DFT results

rev-vdW-DF2 gives SiMe3Cl adsorbed on Ru(0001), with a quarter layer of O in hcp hollows (2×2) (not dissociated, surface concentration 0.99E14 cm-2) (remark: at best metastable, as a reacted form is lower in r2SCAN+rVV10) a shortest Cl-Ru bond length between adsorbate and surface of 2.55 angstrom.